K2SnH6 [Fm-3m] was studied in DFT (PBEsol) (remark: without LO-TO splitting), where its ω_max(Γ) equals 1525 cm^-1.